Calculated properties

[HSE] Cs2GaInTe4 (Cc, monoclinic): computed lowest direct bandgap = 2.26 eV
[r²SCAN] C13PSi12(110) slab (I-4, tetragonal): specific surface energy = 3.09 J/m²
[r²SCAN+U] Tl3Cu2V2O8 (P-1): mass density = 6.47 g/cm^3
[r²SCAN+rVV10] Mg6Se7 (P-3m1): mass density = 4.22 g/cm^3, ΔE vs. competing phases = 48 meV/atom, crystal binding energy relative to isolated atoms = 3.61 eV atom⁻¹